## the reaction SiH2N(CH3)2* → N(CH3)2* + SiH2* on Si-terminated tetragonal MoSi2(112)
r²SCAN+rVV10//rev-vdW-DF2 results
remark: not checked against measurements
reaction energy at infinite separation of the adsorbed species: 0.13 eV

## isolated neutral Kr–Ba atom pair, lowest-lying state found, classical elastic scattering, repulsive part of the interaction, vs. relative kinetic energy
scalar-relativistic Hartree-Fock results
remark: not checked against measurements
transport cross-section σ_tr at E = 100 eV: 6.23 Å²
transport cross-section σ_tr at E = 300 eV: 3.64 Å²
transport cross-section σ_tr at E = 1000 eV: 1.89 Å²
transport cross-section σ_tr at E = 3000 eV: 0.987 Å²

## transition state for N penetration into the Rh(111) surface, N areal density 1.8 × 10¹⁴ cm⁻², lowest-energy subsurface site no deeper than 2.15 Å ↔ lowest-energy site at 2.15–4.3 Å depth
rev-vdW-DF2 results
z(N) − z(top atoms of clean surface): -1.93 Å
nearest N–Rh separation: 1.80 Å
QTAIM charge of N: -0.72 e

## YCo2Si2 [I4/mmm], cell and coordinates from the r²SCAN meta-GGA
r²SCAN + SOC results
areal ballistic conductance for transport normal to the (001) plane: 0.593 ×10¹⁵ S/m²
areal ballistic conductance for transport normal to the (100) plane: 0.437 ×10¹⁵ S/m²
areal ballistic conductance for transport normal to the (110) plane: 0.426 ×10¹⁵ S/m²
areal ballistic conductance for transport normal to the (101) plane: 0.470 ×10¹⁵ S/m²
areal ballistic conductance for transport normal to the (111) plane: 0.451 ×10¹⁵ S/m²

## InGaZnO4 (amorphous, quench rate = 3 K/ps), O atom (bonded to 2 In and 2 Ga; 2.98 Å from the defect) at interstitial H (charge +1; as a hydroxyl; nearest metals Ga at 2.5 Å, Ga at 2.5 Å, In at 2.7 Å, In at 2.7 Å and In at 3.0 Å)
LAK on r²SCAN geometries results
remark: such values missed their lab check; a learned potential made the glass; the sign means little, as η is near 1
electric quadrupole coupling constant C_Q of the O-17 nucleus: 2.29 MHz

## one Sn atom on free-standing monolayer 1H-TaS2 with O in place of one S of the upper face, where it lands from below
rev-vdW-DF2 results
atoms-in-molecules (AIM) charge on Sn: 1.02 e
Hirshfeld magnetic moment of Sn: 0.00 Bohr magnetons
total spin magnetic moment: 0 Bohr magnetons
r_min(Sn–S): 2.61 Å
r_min(Sn–Ta): 3.34 Å

## a-InGaZnO (In:Ga:Zn = 2:3:1), O atom (bonded to 1 In and 2 Ga; 2.92 Å from the defect) at an O vacancy (charge 0; the missing O was bonded to 1 In and 2 Ga; nearest metals Ga at 1.5 Å, Ga at 1.5 Å, In at 2.3 Å, Ga at 2.7 Å and Ga at 3.5 Å)
LAK on r²SCAN geometries results
remark: such values missed their lab check; a learned potential made the glass
electric quadrupole coupling constant C_Q of the O-17 nucleus: 5.21 MHz

## a Ge dangling bond (backed by two Si and one Ge) near the interface of SiO2 on relaxed Si0.25Ge0.75(001), 1.4 Å into the Si0.25Ge0.75 from interface 1, total charge +1, reaction: Ge-H + H on an anion → bare Ge + H2
DFT (r2SCAN) results
remark: one path at one site in one model; the reactants have a lower arrangement; the same calculation in HSE06 missed its lab check
ΔE‡ (forward): 0.07 eV
ΔE = E_final − E_initial: -0.36 eV

## pristine Ru(0001), reaction C5H9O2* → C4H9* + CO2 at a full inhibitor layer of pivalic acid (bound by tBuCOOH → C5H9O2* + ½ H2; 3.8 per nm²), slab cell with a surface area of 1.57 nm²
transition-state theory on r²SCAN+rVV10 results
remark: this method missed its lab check on layers' densities and losses; a higher saddle may lie on the way; faster ways of decomposing weren't searched; other bonds change too; the loss may only thin the layer; with estimated vibrations
log10 of the site-normalised net rate (s⁻¹) at 150 °C, parallel reactions not considered: -3.9
log10 of the site-normalised net rate (s⁻¹) at 250 °C, parallel reactions not considered: -0.6
log10 of the site-normalised net rate (s⁻¹) at 350 °C, parallel reactions not considered: 1.6
log10 of the site-normalised net rate (s⁻¹) at 450 °C, parallel reactions not considered: 3.2

## w-AlN, chromium-for-aluminum substitution, isotropic average, defect density 1e20 cm-3, +1 charge state, 2 unpaired spins, electron-phonon scattering not included
r²SCAN + T-matrix and Boltzmann transport results
remark: this method missed its lab check on dopants that give free carriers; the defect's scattering is probably a little low; leaves out scattering by the defect's spin or reorientation
phonon thermal conductivity at 200 K: 346 W/(m·K)
phonon thermal conductivity at 400 K: 154 W/(m·K)
phonon thermal conductivity at 600 K: 102 W/(m·K)

## isolated slab with 6 metal-atom layers built from bulk ferroelectric Pca21 Hf0.5Zr0.5O2 in the (001) orientation, polar axis c, Hf and Zr in alternate planes, 1×2 cell, with 2 × (OH⁻ added on the positive face and H⁺ added on the negative face), doped with 2 Y for Hf and 1 O vacancy per 53 Å² cell, dopants in the middle layers
r²SCAN+rVV10 results
remark: not checked against measurements; the doped film is only metastable; includes a lasting rearrangement of the host; sensitive to the arrangement of H; the k-mesh can miss a band edge
ionisation energy E_I on the P+ side: 6.77 eV
ionization energy of the negative polar surface: 6.55 eV
χ (P⁺ surface): 2.70 eV
electron affinity (EA) on the face with negative polarisation charge: 2.48 eV
theoretical band gap (counting any surface states): 4.06 eV

## gaseous Ir(CO)(PMe3)⁻, singlet, anion of: carbonyl(trimethylphosphine)iridium
ωB97X-D3(BJ) results
centre-to-ligand Ir–C distance: 1.811 Å
Ir-P internuclear distance: 2.177 Å
angle C-Ir-P: 127 deg

## gas-phase dissociation MnMe(CO)3 → MnMe(CO)2 + CO
PBE0-D3(BJ)//ωB97X-D3(BJ) results
remark: not checked against measurements; a ground state's spin is unsure
BDE(0 K): 0.77 eV

## the gas-phase insertion SnCl4 + SiH2 → Sn(SiH2Cl)Cl3
ωB97X-D3(BJ) results
298 K reaction entropy at 1 bar: -134.3 J/(mol K)
ZPE contribution to the enthalpy of reaction: 16.5 kJ mol⁻¹

## shorted HfO2 FeCAP (Pca21 phase, (001) orientation) with IrAl(110) on both sides, thickness 8 cation planes, CsCl-structured IrAl strained in plane to the ferroelectric, atomically sharp interfaces, monodomain, polarization with respect to the cubic fluorite phase
TASK on r²SCAN+rVV10 geometries results
remark: the same calculation in HSE06 missed its lab check; sensitive to the k-mesh
conduction-band offset from the electrode Fermi level (P away from the interface): 3.10 eV
electron Schottky barrier height with polarization pointing toward the interface: 3.10 eV
hole SBH at the interface on the tail side of the polarization vector: 2.75 eV
φ_Bp at the interface where P points from the film into the electrode: 2.75 eV

## hydroxylated β-Ga2O3(010) (5.8 terminal OH/nm², 5.8 bridging OH/nm²), O atom (in ClMoO2; bonded to Mo) of the adsorbed product of the step O-H* + MoO2Cl2 → O-MoO2Cl* + HCl, θ = 0.73 nm⁻²
r²SCAN ΔSCF on r²SCAN+rVV10 geometries results
remark: its lab check passed, but had no case like this; the product may have lower forms
binding energy E_b of the oxygen 1s level with respect to the vacuum level of the surface without adsorbates (calibrated to one measured line): 536.15 eV
ΔE_B(O 1s) relative to the substrate line: 0.41 eV
initial-state contribution to the O 1s core-level shift relative to the substrate peak: 1.00 eV
O 1s final-state shift vs. the substrate line: -0.59 eV

## O at the Ir/TaN coincidence phase boundary, (111) plane of Ir against the Ta-terminated (0001) plane of WC-type TaN, substituting at the most open Ir lattice site, areal density one solute per 1.02 nm², 16:13 cell matching, rotation angle 13.9°, TaN in-plane strains of 2.7% and 2.7%
DFT (r2SCAN) results
remark: not checked against measurements; an idealized interface, with no sites tried inside the TaN; the solute relaxes over 1 Å off that site
dopant or impurity segregation energy, bulk Ir substitutional site as zero (negative if trapped): -3.56 eV

## an O vacancy near the interface of HfO2/SiO2 on Si(001), 2.7 Å into the amorphous HfO2 from interface 2, the first interface of SiO2 with HfO2, at a site bonded to 3 Hf
hybrid DFT (HSE06) results
remark: one site in one model; this method missed its lab check
1D configuration coordinate offset ΔQ, charge states +1/0: 4.6 amu^½ Å

## cleavage of the Si–O bond by aqueous F⁻ in the Si(OH)2F-OSi(OH)3 cluster model of SiO2, associative attack at 1 molar etchant, with 3 more water molecules included explicitly
ωB97M-V/SMD//B3LYP-D4 results
remark: this method missed its lab check
ΔE_el(separated reactants → reactant complex): -91.3 kJ mol⁻¹
ΔE_elec of TS1 (Si-F formation) vs. separated reactants: -77.8 kJ mol⁻¹
E_el(adduct intermediate) − E_el(separated reactants): -103.1 kJ mol⁻¹
ΔE_elec of the Si–O bond-breaking transition state TS2 vs. separated reactants: -31.7 kJ mol⁻¹
electronic energy of the exit-channel complex relative to the separated-reactant asymptote: -94.9 kJ mol⁻¹

## the gas-phase dissociation GaBr3(NCMe) → GaBr3 + MeCN, NCMe: acetonitrile
PBE0-D3(BJ)//ωB97X-D3(BJ) results
remark: not checked against measurements
BDE(0 K): 0.83 eV

## a-InGaZnO (In:Ga:Zn = 1:3:6), O atom (neighbours Ga at 1.84 Å (which has 4 O), Ga at 1.90 Å (4 O), Zn at 2.12 Å (4 O)), sample 2, generated by quenching, no defect introduced, smeared by 1 eV, energy axis anchored to the peak position measured for ZnO
r²SCAN with a full core hole results
remark: not checked against measurements; a learned potential made the glass
cross-section at the top of the only O K-edge NEXAFS peak: 1.36 Mb

## SiClI3* on Si-terminated HfSi(210) (cell axes b < c < a)
r²SCAN+rVV10//rev-vdW-DF2 results
remark: the same calculation in rev-vdW-DF2 missed its lab check; an adsorbate has partly split; a pose with a barely broken bond is lower; some starts fell apart, so it may be short-lived
adsorption energy (negative values indicate binding): -2.85 eV
energy of formation from HCl(g), SiH4(g), HI(g) and H2(g): -5.71 eV

## isolated neutral Cs–W atom pair, head-on approach along the lowest potential curve found, at the stated c.m. energy
scalar-relativistic ωB97M-V results
remark: not checked against measurements; lacks spin-orbit coupling, which matters here
turning-point distance for a collision energy of 1 eV: 2.301 Å
turning-point distance for a collision energy of 3 eV: 2.123 Å
turning-point distance for a collision energy of 10 eV: 1.855 Å
turning-point distance for a collision energy of 30 eV: 1.587 Å
turning-point distance for a collision energy of 100 eV: 1.286 Å

## GaN (space group P63mc) doped with 2.7×10²¹ cm⁻³ O (6.25% of the N sublattice), periodically doped with neutral impurities, r2SCAN cell parameters from before doping, excluding SOC
TASK on r²SCAN geometries results
remark: not checked against measurements
Fermi velocity relative to that of the undoped band, corrected for supercell zone folding: 1.04
retained spectral weight (unfolded band, Fermi surface): 82 %
O character of the band at the Fermi surface: 8.8 %
replaced-atom character of the undoped band at the Fermi surface: 4.0 %

## bare Ir(111) surface, Mo atom (bonded to 5 Cl, and to 3 Ir of the surface) of intact adsorbed MoCl5, θ = 0.98 nm⁻²
r²SCAN on r²SCAN+rVV10 geometries results
remark: may be in another magnetic state
Bader effective charge of molybdenum in the ground state: 1.62 e
Bader atomic charge q(Mo) in the core-hole final state, hole charge counted: 1.17 e
screening electrons gained by the adsorbate with the core hole (Bader count, which overstates charge transfer): 1.25

## unimolecular decomposition of ScFCl2(g) to ScFCl(g) and Cl(g)
B2GP-PLYP-D3(BJ)//ωB97X-D3(BJ) results
remark: not checked against measurements
BDE(0 K): 5.24 eV

## the aqueous conversion of [GaF2(OH)(H2O)3] (octahedral, singlet) to [GaF2(OH)(H2O)] (tetrahedral, singlet), balanced by liquid water
ωB97M-V/SMD//B3LYP-D4 with no outer waters results
remark: not checked against measurements
change in standard Gibbs free energy at 25 °C: -3.3 kJ mol⁻¹

## CaPdCd2 [Pnma], at the r2SCAN equilibrium geometry, lattice constants ordered c < a < b
LAK results
areal ballistic conductance for transport normal to the (111) plane: 0.456 ×10¹⁵ S/m²

## bare (0001) surface of α-Al2O3, ordered monolayer of the carboxylic acid C9H18O2 (R-COOH → RCOO* + H*, R = octyl, H* on a surface anion), 2.56 molecules/nm², 1 per cell
rev-vdW-DF2 results
remark: this kind of calculation missed its lab check; such tilts were far too large
θ_tilt of the chains (vs surface normal): 63 deg

## O vacancy in the vicinity of the a-InGaZnO4/a-SiO2 interface (model no. 2), distance to interface 1 = 6.6 Å, in a-InGaZnO4, neighbors 3 × Ga, 1 × In, E_F − E_VBM(a-InGaZnO4) = 0, μ from the O2 molecule
HISS results
remark: one site in one model; not checked against measurements
defect formation energy in charge state +1: 2.68 eV
defect formation energy in charge state 0: 5.15 eV

## 2H-WSe2, boron-for-tungsten substitution
r²SCAN+rVV10 results
remark: this charge state isn't settled
Bader charge of the B atom in charge state 0: 0.78 e
Bader charge of the B atom in charge state -1: 0.76 e

## an isolated pair of neutral Te and I atoms, lowest electronic state found, relative to the separate atoms
scalar-relativistic LDA results
remark: not checked against measurements
E_int at R = 0.35 Å: 9886.0 eV
E_int at R = 0.4 Å: 6936.6 eV
E_int at R = 0.45 Å: 4993.8 eV
E_int at R = 0.5 Å: 3688.7 eV
E_int at R = 0.6 Å: 2064.9 eV
E_int at R = 0.7 Å: 1226.4 eV